GaAl3N3As (P3m1) by r²SCAN -> energy of formation -0.80 eV per atom
InSnBi (F-43m) by HSE06 -> energy of formation 0.14 eV per atom